r2SCAN+rVV10 run on β-Si3N4(0001) with 6.0 NH2 and 6.0 NH per nm², band of the antisymmetric N-H stretch of weakly hydrogen-bonded NH2 bonded to Si (one mode per cell) at the reacting site after the step N-H* + SiMe3Cl → N-SiMe2Cl* + CH4, 1.5 nm² cell (remark: such values missed their lab check in r2SCAN+rVV10; the product may have lower forms) finished: harmonic normal-mode frequency = 3584 cm-1, harmonic frequency with H replaced by D = 2641 cm-1
PBEsol at r2SCAN's lattice run on 4H-CSi, silicon vacancy neighboring an interstitial hydrogen atom, 4H polytype, charge -1, C3v symmetry, local vibrational mode: the 3rd highest of 3, mostly of atoms other than the defect's H, in a phonon gap (remark: its lab check passed, but had no case like this; the ground state's spin is unsure) finished: mode frequency (harmonic) = 644 cm-1
PBEsol at r2SCAN's lattice run on diamond cubic Si (Fd-3m), bismuth at a substitutional site neighboring an interstitial fluorine atom, charge 0, C3v symmetry, local vibrational mode: the only one, mainly a stretch of Si-F finished: ω_harm (64-site cell, 1 k-point) = 539 cm-1
r2SCAN+rVV10 run on hydroxylated α-Al2O3(0001) with a bridging OH density of 15.3 nm⁻², band of the O-H stretch of weakly hydrogen-bonded OH bonded to two Al and Mo (one mode per cell) at the reacting site after the step O-H* + O-MoF5* → (O)2MoF4* + HF (earlier: MoF6 binds at O-H and loses F as HF), computational cell 1.4 nm² in area (remark: such values missed their lab check in r2SCAN+rVV10; the product may have lower forms) finished: harmonic normal-mode frequency = 3768 cm-1, harmonic frequency with H replaced by D = 2744 cm-1
rev-vdW-DF2 run on NH2-terminated α-cristobalite SiO2(101) (4.9 NH2/nm²), band of the antisymmetric deformation of CH3 bonded to N (mixed with the antisymmetric deformation of CH3 bonded to C; 6 modes per cell) at the reacting site after the step N-H* + Hf(NEtMe)4 → N-Hf(NEtMe)3* + HNEtMe, computational cell 1.6 nm² in area (remark: such values missed their lab check in r2SCAN+rVV10; one of several forms of this termination; the product may have lower forms) finished: harmonic freq. (intensity-weighted avg.) = 1436 cm-1
ωB97X-D3(BJ) run on gaseous Ir(CO)⁻, singlet, anion of: carbonyliridium finished: harmonic frequency 1 of 4 (lowest to highest) = 465 cm-1, harmonic frequency 2 of 4 (lowest to highest) = 466 cm-1, harmonic frequency 3 of 4 (lowest to highest) = 677 cm-1, harmonic frequency 4 of 4 (lowest to highest) = 1914 cm-1
rev-vdW-DF2 run on AlN(0001), with OH on three in four of the top Al atoms and H2O on the rest, band of the O-H stretch of OH bonded to Al (2 modes per cell), 1.0 nm² cell (remark: the slab has an unscreened polarization field) finished: harmonic freq. (intensity-weighted avg.) = 3654 cm-1
DFT-PBEsol run on 2H-MoS2, sulfur-site chlorine neighboring an interstitial hydrogen atom, 2H polytype, at the measured lattice, charge 0, Cs symmetry, local vibrational mode: the 3rd highest of 5, a bend or wag of H across its bonds to Mo and Cl finished: mode frequency (harmonic) = 595 cm-1
r2SCAN+rVV10 run on otherwise H-passivated Ge(001)-(2×1) surface, band of the rock of GeH3 bonded to Ge (2 modes per cell) at the reacting site before the step GeH3* → GeH* + H2(g) (at the two atoms of one dimer (Ge-GeH3 and Ge-H)), computational cell 2.6 nm² in area finished: harmonic freq. (intensity-weighted avg.) = 449 cm-1, harmonic frequency with H replaced by D = 330 cm-1
ωB97X-D3(BJ) run on gaseous CdBr2⁺, doublet, cation of: cadmium dibromide finished: harmonic frequency 1 of 4 (lowest to highest) = 45 cm-1, harmonic frequency 2 of 4 (lowest to highest) = 47 cm-1, harmonic frequency 3 of 4 (lowest to highest) = 155 cm-1, harmonic frequency 4 of 4 (lowest to highest) = 318 cm-1
ωB97X-D3(BJ) run on gaseous TiF(OH), name: fluoro(hydroxo)titanium finished: harmonic frequency 1 of 6 (lowest to highest) = 88 cm-1, harmonic frequency 2 of 6 (lowest to highest) = 409 cm-1, harmonic frequency 3 of 6 (lowest to highest) = 436 cm-1, harmonic frequency 4 of 6 (lowest to highest) = 625 cm-1, harmonic frequency 5 of 6 (lowest to highest) = 765 cm-1, harmonic frequency 6 of 6 (lowest to highest) = 3997 cm-1
PBEsol at r2SCAN's lattice run on ferroelectric orthorhombic HfO2, interstitial hydrogen atom neighboring an interstitial hydrogen atom, charge 0, C1 symmetry, local vibrational mode: the 2nd highest of 4, a rattling of H2 mixed with its rotation, which is far from harmonic finished: mode frequency (harmonic) = 1210 cm-1
DFT-r2SCAN run on GaInO4Zn (P2/m), gallium-site silicon neighboring zinc on the gallium site, Ga and Zn ordered in rows, charge 0, C1 symmetry, local vibrational mode: the 4th highest of 4 (remark: its lab check passed, but had no case like this) finished: mode frequency (harmonic) = 792 cm-1, harmonic wavenumber for ²⁸Si → ³⁰Si isotopic substitution at the Si atom of the defect = 785 cm-1
RPBE at r2SCAN's lattice run on wurtzite GaN (P6_3mc), gallium-site beryllium neighboring an interstitial hydrogen atom, charge 0, C3v symmetry, local vibrational mode: the highest of 5, mainly a stretch of N-H finished: mode frequency (harmonic) = 3488 cm-1